Computed values

Calculations on H_i in a-In-Ga-O (In:Ga = 2:1) (site-averaged value) with r²SCAN (remark: a learned potential made the glass; probably too shallow; leaves out levels buried in the valence band, so may be too shallow) yield an occupied KS level of H measured from the conduction-band minimum, q = -1 of -1.08 eV.
With HSE, we obtain for a-InGaZnO$_{4}$ (cooled at 3 K/ps) with interstitial H (site-averaged value) (remark: a learned potential made the glass; probably too shallow; leaves out levels buried in the valence band, so may be too shallow) an occupied KS level of H measured from the conduction-band minimum, q = -1 of -1.94 eV.
Calculations on H_i in a-Ga$_{2}$O$_{3}$ (site-averaged value) with HISS (remark: a learned potential made the glass; leaves out levels buried in the valence band, so may be too shallow) yield an occupied KS level of H measured from the conduction-band minimum, q = -1 of -3.91 eV.